| compound | system | theory | remark | result |
|---|---|---|---|---|
| isolated slab with 2 metal-atom layers built from bulk ferroelectric Pca21 Hf₀.₅Zr₀.₅O₂ in the (111) orientation | polar axis along c, alternating Hf and Zr planes, clean surfaces | PBEsol on r²SCAN+rVV10 geometries | not checked against measurements; includes the effect of the field from its faces' net charge | excess energy per surface area (mean of both faces, relative to the crystal) 1.237 J/m²; energy relative to the bulk monoclinic (P21/c) phase 931.1 meV per cation |
| a free-standing (101) film of 8 cation layers cut from polar orthorhombic (Pca21) ZrO2 | polar axis c, with 2 × (F⁻ added on the positive face and O replaced by F on the negative face) per 37 Å² cell | r²SCAN+rVV10 | not checked against measurements; includes the effect of the field from its faces' net charge | excess energy per surface area (mean of both faces, relative to the crystal and free HF and H2O at 0 K) 0.738 J/m²; energy relative to the bulk monoclinic (P21/c) phase and free HF and H2O at 0 K 248.2 meV per cation; energy change from the bare film (per pair of charges put on the faces, taking up HF and giving off H2O, negative if favorable) -3.252 eV |
| isolated slab with 4 metal-atom layers built from bulk ferroelectric Pca21 HfO₂ in the (001) orientation | [001] polar axis, fluorine replacing oxygen 2 for 1, 2 O replaced per 26 Å² on each face, face polarity from the unrelaxed cut | PBEsol on r²SCAN+rVV10 geometries | not checked against measurements; the film left that phase as it relaxed, and what it became depends on the search | excess energy per surface area (mean of both faces, relative to the crystal and free HF and H2O at 0 K) -1.366 J/m²; energy relative to the bulk monoclinic (P21/c) phase and free HF and H2O at 0 K -498.4 meV per cation; vacuum level at the polarization's positive face minus that at its negative face 0.00 eV |